Calculations on the reactant complex of the gas-phase abstraction RuCl2(CO)3 + CH3 → RuCl(CO)3 + CH3Cl (doublet) with r2SCAN-D4//ωB97X-D3(BJ) (remark: not checked against measurements) yield an enthalpy relative to the separated reactants at 298 K of -50.2 kJ mol⁻¹.

With r2SCAN, we obtain for an O atom (bonded to 1 In, 1 Ga and 1 Zn; 3.98 Å from the defect) at interstitial H (charge +1; as a hydroxyl; nearest metals Zn at 2.4 Å, Zn at 2.4 Å, Zn at 2.7 Å, In at 2.8 Å and Ga at 2.9 Å) in reduced-density amorphous InGaZnO$_{4}$ (ρ = 5.24 g cm⁻³) (remark: not checked against measurements; a learned potential made the glass; includes a lasting rearrangement of the glass; without the cell's charged background, about 0.2 eV higher per unit of positive charge; with the core hole its sign may differ) an O 1s BE shift (initial state only) vs. mean O BE of the defect-free film of 0.00 eV and an O 1s binding energy shift without final-state effects, relative to the same atom in the absence of the defect of 0.05 eV.

With LAK on r2SCAN geometries, we obtain for an O atom (bonded to 3 In; 3.17 Å from the defect) at an O vacancy holding one H (charge -1; as H on metal; the missing O was bonded to 2 In, 1 Ga and 1 Zn; nearest metals Ga at 2.1 Å, In at 2.1 Å, Zn at 2.5 Å, In at 2.5 Å and In at 3.6 Å) in a-In–Ga–Zn–O with cation ratio In:Ga:Zn = 3:2:1 (remark: such values missed their lab check; a learned potential made the glass; metals trap two of the electrons, and in HSE06 such forms are almost never as stable as charge +1; includes a lasting rearrangement of the glass) a ¹⁷O C_Q of 4.03 MHz.

Calculations on an In atom (bonded to 6 O at 2.11 to 2.29 Å) in amorphous In2O3 (defect-free, quenched sample 5) with r2SCAN (remark: such values missed their lab check, which had only other elements; a learned potential made the glass) yield a quadrupole coupling constant C_Q of ¹¹⁵In of 138 MHz and a η (EFG) of 0.68.

Calculations on Si$_{2}$H$_{6}$* → SiH$_{3}$SiH$_{2}$* + H* on the Ni-terminated (100) surface of δ-Ni$_{2}$Si (b < a < c setting) with 2.9 PF$_{3}$/nm² preadsorbed (slab area 1.05 × 10⁻¹⁴ cm² per cell) with harmonic transition-state theory on optB88-vdW//rev-vdW-DF2 (remark: the same calculation in rev-vdW-DF2 missed its lab check on clean surfaces' barriers; the layer rearranges into a higher form than its reference, and a lower one may exist; it may split as it lands) yield a log10 of the forward rate constant in s⁻¹ at 200 °C of 12.9, a log10 of the forward rate constant in s⁻¹ at 300 °C of 12.9 and a log10 of the forward rate constant in s⁻¹ at 400 °C of 13.0.

Calculations on gaseous Co(SiHCl2)Cl with ωB97X-D3(BJ) (remark: a ground state's spin is unsure) yield an electric dipole moment of 2.60 D.

With r2SCAN+rVV10, we obtain for a freestanding Hf$_{0.5}$Zr$_{0.5}$O$_{2}$ membrane with ($\bar{1}$11) faces and 6 cation layers, derived from the monoclinic P21/c polymorph (Hf and Zr in alternate planes, with 2 H2O taken up on each face, doped with 2 La for Hf and 1 O vacancy per 44 Å² cell, dopants in the middle layers) (remark: not checked against measurements; sensitive to the arrangement of H; the k-mesh can miss a band edge) an E$_{vac}$ − E$_{VBM}$ at the face with the higher vacuum level before doping of 6.38 eV, an ionization energy of the face with the lower pre-doping vacuum level of 6.66 eV, an electron affinity at the face with the higher vacuum level before doping of 2.69 eV, an EA on the side with the lower vacuum level before dopant incorporation of 2.96 eV and a calculated bandgap (counting any surface states) of 3.7 eV.

Calculations on the cleavage of the B–O bond in the borosilicate glass model cluster B(OH)$_{2}$–OSi(OH)$_{3}$ by aqueous F⁻ (1 further explicit water, etchant at 1 mol/L, associative path) with r2SCAN-D4/SMD//B3LYP-D4 (remark: this method missed its lab check; with so few waters the separated reactants lie too high, so the etchant seems too reactive) yield a complexation free energy at 25 °C (reactant complex minus separated reactants) of -41.8 kJ mol⁻¹, a Gibbs free energy of the first transition state (B-F bond formation) relative to the separated reactants at 25 °C of -4.8 kJ mol⁻¹, a ΔG of the adduct intermediate with respect to the separate reactants at 25 °C of -39.6 kJ mol⁻¹, a ΔG(isolated reactants → transition state 2) for cleavage of the B–O bond at 25 °C of 33.7 kJ mol⁻¹ and a relative free energy of the product complex (PC) at 25 °C, with the sum of the isolated reactants set to zero of -36.2 kJ mol⁻¹.

Calculations on a Cl atom (bonded to Ga, and to Hf of the surface) of intact adsorbed GaCl3 on a-HfO$_{2}$ with OH coverage of 6.7 nm⁻² (adsorbed at an areal density of 0.84/nm²) with PBEsol ΔSCF on r2SCAN+rVV10 geometries (remark: its lab check passed, but had no case like this; one small patch, and a learned potential made the glass; a bond of the surface opens) yield a Cl 2p3/2 binding energy (referenced to the vacuum level of the adsorbate-free surface, calibrated to one measured line) of 203.65 eV.

With rev-vdW-DF2, we obtain for interstitial silicon just below the aluminum-terminated (110) surface of Al$_{3}$Ti (1.4 Si/nm², most stable site at a depth of 2.15–5 Å) (remark: metastable, as a structure with a displaced host atom lies over 1 eV lower) a largest atomic displacement in the host lattice of 1.11 Å and a host strain energy E$_{strain}$ of 2.77 eV.

With HSE06, we obtain for the Si self-interstitial in 3C-silicon carbide (3C polytype, charge +3, spin 1/2, about C3v symmetry, nucleus: Si with 4 C at 1.81 to 2.01 Å and 1 Si at 2.40 Å, 2.4 Å from the atom with the most spin, mean of 3 alike) (remark: the cell is far too small for this state; the isotropic part lacks core polarization) a ²⁹Si A-tensor principal component of least magnitude of -3.15 MHz, a median-magnitude eigenvalue of A(²⁹Si) of -3.15 MHz and a ²⁹Si principal hyperfine coupling constant of largest magnitude of -11.5 MHz.

With DD-PBE0 on HSE06 geometries, we obtain for the complex formed by a Mg-on-Zr substitution and a Ge-on-Zr substitution in monoclinic zirconia [P2$_{1}$/c] (charge -1, spin 1/2, about C1 symmetry, nucleus: O with 3 Zr at 2.12 to 2.16 Å and 1 O at 2.14 Å, 2.14 Å from the atom with the most spin) (remark: this charge is never the stable one) a ¹⁷O A$_{iso}$ of -66.9 MHz, an axial component of the ¹⁷O hyperfine tensor, (A∥ − A$_{iso}$)/2 of -66.2 MHz, a quadrupolar coupling constant χ of oxygen-17 of -5.42 MHz and an atomic spin population (Voronoi partitioning) of 0.401 electrons.

With LAK on r2SCAN geometries, we obtain for a Ga atom (bonded to 4 O; 3.52 Å from the defect) at an O vacancy (charge +2; the missing O was bonded to 2 Ga; nearest metals Ga at 2.2 Å, Ga at 2.7 Å, Ga at 2.9 Å, In at 3.4 Å and In at 3.5 Å) in amorphous indium-gallium oxide (1:2 In:Ga) (remark: such values missed their lab check; a learned potential made the glass) a gallium-71 quadrupolar coupling C_Q of -15.5 MHz.

With r2SCAN+rVV10, we obtain for MgCp2 adsorbed on fluorinated rutile SnO2(110), with 4.7 terminal F and 4.7 bridging F per nm² (not dissociated, surface concentration 0.78E14 cm-2) (remark: partly dissociated, with a bond stretched by over 18%; the gap nearly closes, so it's sensitive to the cell and method; at best metastable, as a reacted form is lower in r2SCAN+rVV10) an adsorption energy contribution from nonlocal vdW correlation of -0.45 eV.

Calculations on chd adsorbed on Ir(111) precovered with 2.9 CH2CHCH2 per nm² (1.03 nm² cell, chd: 1,3-cyclohexadiene) with rev-vdW-DF2 (remark: the layer rearranges into a higher form than its reference, and a lower one may exist) yield a sum of net atomic Bader charges over the adsorbate of -0.19 e, a work-function difference between the surface with and without the adsorbate of 0.02 eV and an upper end of the adsorbate's harmonic vibrational spectrum of 3094 cm⁻¹.

Calculations on substitutional N on an O site with added H near the amorphous Al$_{2}$O$_{3}$/amorphous InGa$_{3}$Zn$_{2}$O$_{8}$ interface (0.2 Å deep in a-InGa$_{3}$Zn$_{2}$O$_{8}$, measured from interface 1) with HSE06 (remark: one site in one model; includes a wider rearrangement of the stack; an unsure charge correction; the passivant doesn't stay bonded at the defect; its depth differs with its charge; not checked against measurements) yield a passivation reaction energy referenced to H$_{2}$ molecules, with the Fermi level at mid-gap of amorphous InGa$_{3}$Zn$_{2}$O$_{8}$ (negative = exothermic) of -2.20 eV.

Calculations on a pair of carbon and oxygen interstitials in cobalt (Co) [Fm$\bar{3}$m] (supercell: 108 sites, separation: 4.31 Å, shared host neighbors: none, Co neighbors: 6 for C, 6 for O) with PBEsol on rescaled r2SCAN geometries (remark: not checked against measurements) yield an E$_{b}$ (positive if bound) of -0.047 eV.

With r2SCAN+rVV10, we obtain for the band of the antisymmetric C-H stretch of CH3 bonded to Si (4 modes per cell) at the reacting site after the step O-H* + SiMe3(OMe) → O-SiMe2(OMe)* + CH4 on α-cristobalite SiO2(101) with 4.9 single silanols per nm² (1.6 nm² cell) (remark: such values missed their lab check in r2SCAN+rVV10; the product may have lower forms) a harmonic vibrational frequency (intensity-weighted average) of 3102 cm⁻¹, a fundamental frequency in the Morse oscillator model of 2976 cm⁻¹ and an ω$_{harm}$ (D in place of H) of 2295 cm⁻¹.

Calculations on the ligand transfer O* + Hacac → O-H* + acac*, which hands acac to a top W atom (originally bonded to 5 O) on adsorbate-free m-WO$_{3}$(001) (periodic surface cell, 1.08 nm² in area) with HSE06-D3(BJ)//r2SCAN+rVV10 (remark: not checked against measurements; its electronic state is in doubt; other bonds change too) yield an energy of the product relative to the separated reactants of 2.96 eV.

Calculations on an O atom (neighbours Zn at 1.94 Å (which has 4 O), Zn at 1.94 Å (4 O), Zn at 2.10 Å (5 O), In at 2.23 Å (6 O)) in amorphous indium-zinc oxide (1:5 In:Zn) (quenched structure 3, no defects, broadening of 1 eV, energy axis shifted so the ZnO peak matches experiment) with r2SCAN with half a core hole (remark: not checked against measurements; a learned potential made the glass) yield a peak absorption cross section at the oxygen K edge (1st peak out of 3) of 1.21 Mb, an absolute height of the 2nd of 3 peaks in the oxygen K-edge absorption spectrum of 0.98 Mb and a σ$_{peak}$ (O K-edge XAS, peak 3 of 3) of 0.49 Mb.

With LAK on r2SCAN geometries, we obtain for an O atom (bonded to 2 In and 1 Ga; 3.18 Å from the defect) at interstitial H (charge -1; as H on metal; nearest metals In at 1.8 Å, In at 3.1 Å, In at 3.4 Å, In at 3.5 Å and In at 3.5 Å) in a-In–Ga–Zn–O with cation ratio In:Ga:Zn = 4:1:1 (remark: such values missed their lab check; a learned potential made the glass; usually not the lowest form at this charge; the sign means little, as η is near 1) a ¹⁷O C_Q of -2.26 MHz.

Calculations on the gas-phase ion-pair formation e⁻ + Cr(CO)4 → Cr(CO)3⁻ + CO⁺ + e⁻ with CCSD(T)//ωB97X-D3(BJ) (remark: not checked against measurements; some of this molecule's thresholds have a large triples correction; a ground state's spin is unsure) yield an E$_{th}$ (thermochemical, 0 K) of 14.63 eV.

With harmonic transition-state theory on rev-vdW-DF2, we obtain for the reaction Mo((CH3)3CN)2(N(CH3)2)2(NH3)* → Mo((CH3)3CN)2(N(CH3)2)2(NH2)* + H* on Mo/N-terminated β-Mo2N(001) (remark: this method missed its lab check on barriers; the program warned about an electronic state; a much lower path may exist) a log10 of the forward rate constant in s⁻¹ at 200 °C of -10.6, a log10 of the forward rate constant in s⁻¹ at 300 °C of -6.3 and a log10 of the forward rate constant in s⁻¹ at 400 °C of -3.3.

With HSE06 on r2SCAN geometries, we obtain for an O atom (bonded to 2 In, 1 Ga and 1 Zn at 1.85 to 2.50 Å) in a-In–Ga–Zn–O with cation ratio In:Ga:Zn = 2:1:3 (defect-free, melt-quenched sample 4) (remark: such values missed their lab check; a learned potential made the glass; the sign means little, as η is near 1) a ¹⁷O C_Q of 4.13 MHz.